We ran HISS on a Si dangling bond (backed by three N) with P in place of the Si near the interface of SiO2 on Si3N4 (model 2) (at a depth of 2.3 Å in amorphous Si3N4 from interface 1) (remark: one site in one model; the glass itself may hold the carrier; the same calculation in HSE06 missed its lab check) and found that its thermodynamic transition level ε(+1/0) relative to the valence band maximum of amorphous Si3N4 is 0.60 eV.